Formula & Case & Method & Remark & Result \\
\hline
gallium zinc oxide (amorphous, 1 Ga per 2 Zn) & Zn atom (bonded to 4 O at 1.96 to 2.04 Å), quenched, defect-free, sample ID 5 & LAK on r²SCAN geometries & such values missed their lab check; a learned potential made the glass & quadrupole coupling C_Q of ⁶⁷Zn 24.0 MHz \\
gallium zinc oxide (amorphous, 1 Ga per 5 Zn) & Zn atom (bonded to 4 O; 3.83 Å from the defect) at an O vacancy (charge +2; the missing O was bonded to 1 Ga and 2 Zn; nearest metals Zn at 2.2 Å, Zn at 2.3 Å, Ga at 2.7 Å, Ga at 3.1 Å and Zn at 3.3 Å) & DFT (r2SCAN) & such values missed their lab check; a learned potential made the glass; includes a lasting rearrangement of the glass & quadrupole coupling C_Q of ⁶⁷Zn 23.6 MHz; field-gradient asymmetry η 0.20 \\
amorphous In-Ga-Zn oxide (In:Ga:Zn = 1:3:6) & Zn atom (bonded to 3 O and 1 H; to 5 O without the defect; 1.73 Å from the defect) at an O vacancy holding one H (charge -1; as H on metal; the missing O was bonded to 1 Ga and 3 Zn; nearest metals Zn at 1.9 Å, Zn at 2.0 Å, Ga at 2.1 Å, Zn at 2.7 Å and Ga at 2.8 Å) & HSE06 on r²SCAN geometries & such values missed their lab check; a learned potential made the glass; metals trap two of the electrons, and in HSE06 such forms are almost never as stable as charge +1 & quadrupole coupling C_Q of ⁶⁷Zn -21.9 MHz \\
indium zinc oxide (amorphous, 1 In per 2 Zn) & Zn atom (bonded to 4 O; 3.92 Å from the defect) at an O vacancy with two H 4.1 and 4.2 Å away (charge 0; as two H on metals; the missing O was bonded to 4 In; the metals nearest to the vacant site are In at 2.3 Å, In at 2.6 Å, In at 2.6 Å, In at 2.8 Å and Zn at 3.0 Å) & LAK on r²SCAN geometries & such values missed their lab check; a learned potential made the glass; the sign means little, as η is near 1 & quadrupole coupling C_Q of ⁶⁷Zn 15.9 MHz \\
gallium zinc oxide (amorphous, 1 Ga per 1 Zn) & Zn atom (bonded to 4 O; 2.43 Å from the defect) at interstitial H (charge -1; as a hydroxyl; nearest metals Zn at 2.4 Å, Ga at 2.5 Å, Ga at 2.6 Å, Zn at 2.7 Å and Ga at 3.0 Å) & DFT (r2SCAN) & such values missed their lab check; a learned potential made the glass; metals trap two of the electrons; includes a lasting rearrangement of the glass & quadrupole coupling C_Q of ⁶⁷Zn -22.5 MHz; field-gradient asymmetry η 0.76 \\
gallium zinc oxide (amorphous, 2 Ga per 1 Zn) & Zn atom (with a share of the trapped electrons; neighbours O at 1.99, 2.03 and 2.10 Å; nearest metal Ga at 2.46 Å; 1.85 Å from the defect) at an O vacancy with one H 2.2 Å away (charge -1; as H on metal; the missing O was bonded to 2 Ga and 1 Zn; the metals nearest to the vacant site are Ga at 1.2 Å, Zn at 1.9 Å, Ga at 2.4 Å, Ga at 2.7 Å and Zn at 3.1 Å) & HSE06 on r²SCAN geometries & such values missed their lab check; a learned potential made the glass; metals trap two of the electrons & quadrupole coupling C_Q of ⁶⁷Zn 20.0 MHz; field-gradient asymmetry η 0.22 \\
amorphous In-Zn oxide (In:Zn = 1:3) & Zn atom (bonded to 4 O; 3.10 Å from the defect) at interstitial H (charge -1; as H on metal; nearest metals Zn at 1.6 Å, In at 1.9 Å, Zn at 2.7 Å, Zn at 3.0 Å and Zn at 3.1 Å) & HSE06 on r²SCAN geometries & such values missed their lab check; a learned potential made the glass; usually not the lowest form at this charge; the sign means little, as η is near 1 & quadrupole coupling C_Q of ⁶⁷Zn -11.9 MHz \\